Computed values

Al1 Au2 Zn2 in P2/c
functional: r²SCAN+SOC
density of states N(E) averaged over approximately EF ± 0.4 eV: 0.273 states/eV per atom

Pt8 Te1 in I4/mmm
functional: r2SCAN
density of states N(E) averaged over approximately EF ± 0.4 eV: 0.890 states/eV per atom

δ-Ni2Al3
functional: HSE06
density of states N(E) averaged over approximately EF ± 0.4 eV: 0.211 states/eV per atom

A15 V3Pd, substitutional calcium impurity at the vanadium site (Ca_V), x_Ca = 8.33%
functional: r2SCAN
density of states N(E) averaged over approximately EF ± 0.4 eV: 1.126 states/eV per atom

D019 Ni3Sn, substitutional zinc impurity at the tin site (ZnSn), sublattice concentration 1/6
functional: r2SCAN
remark: doubtful: the average over energy may be far from the value at the Fermi level itself, and can even change the other way
density of states N(E) averaged over approximately EF ± 0.4 eV: 0.952 states/eV per atom

β1-Cu3Al in Fm-3m, Pb substituting for Al, 1 in 8
functional: r2SCAN
density of states N(E) averaged over approximately EF ± 0.4 eV: 0.267 states/eV per atom

YPdZnGe2 in I-4m2, Cu substituting for Pd, 1 in 5
functional: LDA
density of states N(E) averaged over approximately EF ± 0.4 eV: 0.237 states/eV per atom

Pt4 Si3 Sr2 in C2, neutral platinum antisite on the silicon site (PtSi) (4-fold site), supercell size: 36 atoms
functional: AM05
remark: doubtful: the cells may differ in a second way, such as a distortion that only some of them made, so their differences needn't come from the stated change
density of states N(E) averaged over approximately EF ± 0.4 eV: 0.454 states/eV per atom

Al5 As1 In1 N5 in P3m1, substitutional lead impurity at the indium site (PbIn), sublattice concentration 1/4
functional: r2SCAN
density of states N(E) averaged over approximately EF ± 0.4 eV: 0.076 states/eV per atom

Ta2VFe3 in P63/mmc, neutral Ta vacancy, 36-atom cell
functional: r2SCAN
remark: doubtful
density of states N(E) averaged over approximately EF ± 0.4 eV: 0.853 states/eV per atom
spin polarization near the Fermi level: 20.29 %
total spin moment ms of the cell: 30.48 Bohr magnetons
highest spin moment of any atom: 2.342 Bohr magnetons

CaPdIn in P31m, Au substituting for Pd (next to 3 Ca and 6 In), 1 in 9
functional: HSE06
density of states N(E) averaged over approximately EF ± 0.4 eV: 0.403 states/eV per atom

C3 Mo2 Zr2 in P-1, substitutional boron impurity at the carbon site (BC) (next to 3 Mo and 3 Zr), sublattice concentration 1/15
functional: r2SCAN
density of states N(E) averaged over approximately EF ± 0.4 eV: 0.436 states/eV per atom

C1 Hf1 N1 Zr1 in P3m1
functional: PBEsol
density of states N(E) averaged over approximately EF ± 0.4 eV: 0.231 states/eV per atom

Ga1 Ir1 Mg1 Ni1 in F-43m
functional: r2SCAN
density of states N(E) averaged over approximately EF ± 0.4 eV: 0.382 states/eV per atom

Co1 Fe1 in P-6m2, substitutional nickel impurity at the iron site (NiFe), sublattice concentration 1/18
functional: r2SCAN
density of states N(E) averaged over approximately EF ± 0.4 eV: 0.966 states/eV per atom
spin polarization near the Fermi level: -72.93 %
total spin moment ms of the cell: 78.55 Bohr magnetons
highest spin moment of any atom: 2.823 Bohr magnetons

Co1 Ni6 Pt1 in P4/mmm, neutral platinum antisite on the nickel site (PtNi) (next to 4 Co and 8 Ni), supercell size: 32 atoms
functional: SOGGA
density of states N(E) averaged over approximately EF ± 0.4 eV: 1.401 states/eV per atom
spin polarization near the Fermi level: -57.17 %
total spin moment ms of the cell: 23.19 Bohr magnetons
highest spin moment of any atom: 1.769 Bohr magnetons